Calculated properties

Formula & Symmetry & Case & Theory & Remark & Result \\
\hline
A15 trivanadium silicide & Pm-3n & - & optB88-vdW//rev-vdW-DF2 & - & harmonic enthalpy of formation at 298 K -0.403 eV/atom \\
association complex formed by MoO$_{2}$F$_{2}$ and Zn(C$_{2}$H$_{5}$)$_{2}$ in the gas phase before they exchange ligands to yield MoO$_{2}$(C$_{2}$H$_{5}$)F and Zn(C$_{2}$H$_{5}$)F & - & spin singlet & ωB97M-V//ωB97X-D3(BJ) & not checked against measurements & enthalpy at 298 K relative to the separated reactants -16.8 kJ/mol \\
isolated neutral Sb–I atom pair & - & Φ = V/V$_{C}$, with V$_{C}$ the bare-nucleus Coulomb repulsion, lowest electronic state found & scalar-relativistic r2SCAN & not checked against measurements & screening function (0.35 Å apart) 0.0879; screening function (0.4 Å apart) 0.0704; screening function (0.45 Å apart) 0.0573; screening function (0.5 Å apart) 0.0471; screening function (0.6 Å apart) 0.0318; screening function (0.7 Å apart) 0.0220 \\
wurtzite AlN with Sc on 16.7% of the cation sites & - & (0001) film at -1% biaxial strain, one quasi-random Al40Sc8N48 cell, uniform polarization reversal through the layered hexagonal structure & r2SCAN+rVV10 & - & spontaneous polarization (half the charge switched along c) 129.0 μC/cm²; mean travel of the anions relative to the cations 1.177 Å; effective charge of an anion over its travel -2.96 e \\
α-cristobalite SiO$_{2}$(101) with 4.9 Q³ silanols/nm² & - & C atom (in C13H17HfO; bonded to 3 H and O) of the adsorbed product of the step O-H* + Hf(MeCp)2Me(OMe) → O-Hf(MeCp)2(OMe)* + CH4, 0.61 nm⁻² coverage & r2SCAN on r2SCAN+rVV10 geometries & the product may have lower forms & Bader charge of C (ground state) 0.51 e; Bader charge of C (with the core hole, counting its charge) -0.57 e; adsorbate's gain of Bader electrons with the core hole (which overstates the charge transfer) 0.08 \\
surface step NbCl$_{5}$* + SiI$_{3}$* → NbCl$_{4}$* + SiClI$_{3}$* on the silicon-terminated (10-12) face of NbSi$_{2}$ & - & - & rev-vdW-DF2 & this method puts whole depositions too far uphill & reaction energy (each species adsorbed separately) 0.78 eV \\
tetragonal titanium trialuminide & I4/mmm & free-standing [110] nanowire (d = 0.61 nm), D022 structure, 10 atoms per repeat, as Al7Ti3 & PBEsol on rescaled r2SCAN geometries & this method missed its lab check on elements' work functions & work function 3.94 eV \\
Fe_W–H_ad complex in free-standing monolayer 2H-WSe$_{2}$ & - & - & DFT-HSE06 & the same atoms are lower as another defect; not checked against measurements & binding energy (positive if they attract) (between neutral defects) 1.44 eV \\
amorphous oxide with a metal composition of In:Ga:Zn = 1:1:2 & - & Ga atom (bonded to 4 O; 3.52 Å from the defect) at interstitial H (charge +1; as a hydroxyl; nearest metals Zn at 2.3 Å, In at 2.6 Å, In at 2.8 Å, Ga at 2.8 Å and Zn at 3.3 Å) & DFT-r2SCAN & not checked against measurements; a learned potential made the glass; without the cell's charged background, about 0.2 eV higher per unit of positive charge; with the core hole its sign may differ & initial-state Ga 1s binding-energy shift (relative to its element's mean in the defect-free film) 0.41 eV; initial-state Ga 1s binding-energy shift (relative to the same atom without the defect) 0.07 eV \\
gold & - & molybdenum on a lattice site (MoAu) & DFT-PBEsol & this method missed its lab check & relaxation volume -0.7 Å³; slope of the formation energy with tensile biaxial strain in the (111) plane 5 meV/%; slope of the formation energy with tensile strain under uniaxial stress along [100] 1 meV/% \\
cubic molybdenum & Im-3m & freestanding 2.37-nm-thick (100)-oriented thin film, number of atomic layers N = 15 & PBEsol + non-self-consistent spin-orbit coupling on rescaled r2SCAN geometries & - & density of states at the Fermi level 0.655 states/(eV atom) \\
InGaZnO4 & P2/m & N on O's site next to a vacancy of Zn, Ga and Zn ordered in rows, charge -2, spin 1/2, on the O site with 2 Ga and 2 Zn at a mean 2.03 Å, about Cs symmetry, nucleus: Zn with 1 N at 1.95 Å and 4 O at 2.00 to 2.15 Å, 1.95 Å from the atom with the most spin & PBEsol on HSE06 geometries & the isotropic part lacks core polarization & isotropic ⁶⁷Zn hyperfine coupling a -28.7 MHz; axial ⁶⁷Zn hyperfine coupling b (A∥ = a + 2b) -1.88 MHz \\
amorphous In-Ga-Zn oxide (In:Ga:Zn = 3:1:1) & - & O atom (bonded to 3 In at 2.03 to 2.11 Å), defect-free, quenched sample 3 & LAK on r2SCAN geometries & such values missed their lab check; a learned potential made the glass & quadrupole coupling C_Q of ¹⁷O 4.58 MHz \\
the gas-phase reaction Ru(cymene) + Si(OH)4 → RuH(OSi(OH)3)(cymene) & - & second reactant: a molecular model of a silanol, in a model with no Si-H; surface modeled: silica; cymene: p-cymene & transition-state theory with Eckart tunneling on r2SCAN-D4//ωB97X-D3(BJ) (ωB97X-V for some structures) & not checked against measurements; another of the model's groups binds in the highest saddle, which may lie too low; needs a change of spin, so may be far slower; overstated, as the saddle lies below the reactants & log10 of the rate constant in cm³ molecule⁻¹ s⁻¹ (100 °C, singlet path, high-pressure limit) -9.8; log10 of the rate constant in cm³ molecule⁻¹ s⁻¹ (200 °C, singlet path, high-pressure limit) -11.1; log10 of the rate constant in cm³ molecule⁻¹ s⁻¹ (300 °C, singlet path, high-pressure limit) -12.1; log10 of the rate constant in cm³ molecule⁻¹ s⁻¹ (400 °C, singlet path, high-pressure limit) -12.8 \\
O/Pd(100) penetration TS & - & 1.6 oxygen atoms nm⁻², on the path linking the energetically preferred shallow (≤ 2.15 Å) and deeper (2.15–4.3 Å) subsurface positions & rev-vdW-DF2 & - & largest displacement of a host atom 0.57 Å; strain energy of the host lattice 1.36 eV \\
cubic gallium(III) antimonide & F-43m & substitutional Te on the Sb sublattice at an anti-phase boundary on (110), defect charge of +1 & r2SCAN (VASP) & not checked against measurements & segregation energy (on the site nearest the fault plane, negative if bound) 0.232 eV; segregation energy (on the lowest site near the fault, negative if bound) -0.024 eV \\